First-principles data

clean W(110) surface, reaction Hf(MeCp)2Me2 → HfC13H15* + H* + H* + CH3* (in which further bonds part too; Hf(MeCp)2Me2 = dimethylbis(methylcyclopentadienyl)hafnium), 1.13 nm² cell by r2SCAN+rVV10 (remark: this method missed its lab check on barriers; a higher saddle may lie on the way; crowded by its periodic images; other bonds change too) => ETS relative to the separated reactants -2.59 eV
amorphous Al2O3 with 7.2 OH per nm², reaction O-H* + MoCp2H2 → O-MoH2(C5H5)* + CpH (MoCp2H2 = bis(cyclopentadienyl)dihydridomolybdenum) at a full inhibitor layer of acetic acid (bound by AcOH + OH* → C2H3O2* + H2O; 5.4 per nm²), 1.11 nm² cell by rev-vdW-DF2//r2SCAN+rVV10 (remark: not checked against measurements; one patch of a glass that a learned potential made; the reference layer relaxed to a lower form; the slab has a lower form) => ETS relative to the separated reactants 3.67 eV, energy barrier with respect to the adsorbed state 4.21 eV, TS energy on the inhibited surface relative to that on the uninhibited surface, each at its best site 3.03 eV, reaction energy from the separated reactants to the adsorbed products 2.33 eV, net reaction energy with reactants and products at infinite separation 2.97 eV
amorphous SiO2, reaction Si-O + NH3 → Si-NH2 + H-O of one molecule with one Si-O bond, mean over 3 typical bonds by rev-vdW-DF2 on r2SCAN+rVV10 geometries (remark: barely checked against measurements; a learned potential made the glass; probably about 0.2 eV too low, to judge by coupled cluster on molecules) => TS energy (relative to the isolated molecule and bare glass) 1.62 eV
clean Cu(111) surface, reaction [C4H9S]* + SiH3(NiPr2) → NiPr2* + [C4H9S]SiH3 (SiH3(NiPr2) = (diisopropylamino)silane) at a full inhibitor layer of butanethiol (bound by BuSH → C4H9S* + ½ H2; 6.1 per nm²), less one molecule per cell,, 1.48 nm² cell by optB88-vdW//r2SCAN+rVV10 (remark: not checked against measurements; a surface atom is drawn up, over an unknown barrier; from a constrained structure, not a true saddle) => ETS relative to the separated reactants 2.55 eV, energy barrier with respect to the adsorbed state 3.30 eV
amorphous HfO2 with 6.7 OH/nm², reaction O-H* + MoO2Cl2 → O-MoO2Cl* + HCl at a full inhibitor layer of butanethiol (bound by BuSH + OH* → C4H9S* + H2O; 3.3 per nm²), less one molecule per cell,, 1.19 nm² cell by r2SCAN+rVV10 (remark: not checked against measurements; one patch of a glass that a learned potential made) => ETS relative to the separated reactants -0.69 eV, energy barrier with respect to the adsorbed state 0.50 eV, TS energy on the inhibited surface relative to that on the uninhibited surface, each at its best site 0.42 eV, reaction energy from the separated reactants to the adsorbed products -0.88 eV, net reaction energy with reactants and products at infinite separation -0.46 eV
clean Ru(0001) surface, reaction Ru(tmm)(CO)3 → Ru(tmm)(CO)2* + CO* (Ru(tmm)(CO)3 = tricarbonyl(trimethylenemethane)ruthenium) at a full inhibitor layer of N,N-dimethylaniline (bound by PhNMe2 → C8H10N* + ½ H2; 1.9 per nm²), 1.57 nm² cell by optB88-vdW//r2SCAN+rVV10 (remark: not checked against measurements; the inhibitors move aside, over an unknown barrier; the top may be a constrained point on the way into the layer) => ETS relative to the separated reactants 0.77 eV, TS energy on the inhibited surface relative to that on the uninhibited surface, each at its best site 3.92 eV
porous OSG low-k dielectric (SiCOH) with Si:CH3 = 3:2 (represented by Si27C18O45H54), reaction Si-CH3 + H2O → Si-OH + CH4 of one molecule with one Si-CH3 bond, at one 1.84 Å bond picked as typical, with the attacked Si bonded to 3 O and 1 C, and the leaving C to 3 H and 1 Si at angles of 110°, 111° and 111° to the bond by PBE0-D3(BJ) on r2SCAN+rVV10 geometries (remark: barely checked against measurements; the glass is a bond-switching model; probably about 0.2 eV too low, to judge by coupled cluster on molecules) => TS energy (relative to the isolated molecule and bare glass) 1.95 eV, ΔE‡ relative to the molecule's lowest minimum beside the bond 2.38 eV
Cu native-oxide surrogate, Cu2O(100) with 5.6 bridging OH per square nanometer, reaction Ru(tmm)(CO)3 → Ru(tmm)(CO)2* + CO (Ru(tmm)(CO)3 = tricarbonyl(trimethylenemethane)ruthenium) at a full inhibitor layer of (dimethylamino)trimethylsilane (bound by SiMe3(NMe2) + H* → SiC3H9* + C2H7N; 2.8 per nm²), less one molecule per cell,, 1.43 nm² cell by optB88-vdW//r2SCAN+rVV10 (remark: not checked against measurements) => ETS relative to the separated reactants 1.08 eV, energy barrier with respect to the adsorbed state 1.98 eV, TS energy on the inhibited surface relative to that on the uninhibited surface, each at its best site 0.42 eV, reaction energy from the separated reactants to the adsorbed products 0.84 eV, net reaction energy with reactants and products at infinite separation 0.80 eV
borophosphosilicate glass with three B and two P to 14 Si (modelled as Si28B6P4O75), reaction Si-O + NH3 → Si-NH2 + H-O of one molecule with one Si-O bond, at one 1.65 Å bond picked for a low product, with the attacked Si bonded to 4 O, and the leaving O to 1 P and 1 Si at an angle of 137° to the bond by r2SCAN on r2SCAN+rVV10 geometries (remark: barely checked against measurements; the glass is a bond-switching model; probably about 0.2 eV too low, to judge by coupled cluster on molecules) => TS energy (relative to the isolated molecule and bare glass) 0.84 eV, ΔE‡ relative to the molecule's lowest minimum beside the bond 0.90 eV
amorphous TiO2 with 4.1 OH/nm², reaction O-[C4H12NSi]* + Ru(EtCp)2 → O-Ru(EtCp)* + [C4H12NSi]EtCp* (Ru(EtCp)2 = bis(ethylcyclopentadienyl)ruthenium) at a full inhibitor layer of bis(dimethylamino)dimethylsilane (bound by SiMe2(NMe2)2 + H* → SiC4H12N* + C2H7N; 2.0 per nm²), less one molecule per cell,, 1.46 nm² cell by rev-vdW-DF2//r2SCAN+rVV10 (remark: not checked against measurements; an unconfirmed saddle; one patch of a glass that a learned potential made) => ETS relative to the separated reactants 2.67 eV, energy barrier with respect to the adsorbed state 3.57 eV
NH2/NH-terminated amorphous Si3N4 (4.3 NH2/nm², 4.3 NH/nm²), reaction N-H* + MoO2Cl2 → N-MoO2Cl* + HCl at a full inhibitor layer of HCOOH (bound by HCOOH + NH2* → CHO2* + NH3; 4.3 per nm²), less one molecule per cell,, 1.16 nm² cell by optB88-vdW//r2SCAN+rVV10 (remark: not checked against measurements; its edge-sharing tetrahedra may be unusually reactive; one patch of a glass that a learned potential made; the slab has a lower form) => ETS relative to the separated reactants 0.07 eV, energy barrier with respect to the adsorbed state 1.16 eV, reaction energy from the separated reactants to the adsorbed products -0.71 eV, net reaction energy with reactants and products at infinite separation -0.24 eV
H-containing amorphous SiOCN (11 at.% H, simulated as Si40O40N18C10H14), reaction Si-O + H2 → Si-H + H-O of one molecule with one Si-O bond, at one 1.63 Å bond picked as typical, with the attacked Si bonded to 2 O, 1 N and 1 C, and the leaving O to 2 Si at an angle of 126° to the bond by r2SCAN on r2SCAN+rVV10 geometries (remark: barely checked against measurements; the glass is a bond-switching model; probably about 0.2 eV too low, to judge by coupled cluster on molecules; the attacked bond doesn't fully break) => TS energy (relative to the isolated molecule and bare glass) 2.88 eV, ΔE‡ relative to the molecule's lowest minimum beside the bond 2.90 eV